Simulation summary

Cs3Li2Br5 (Cm, #8), iodine incorporated on the bromine sublattice (3-fold site), 1 of 15 replaced by HSE => ΔE_sub 0.66 eV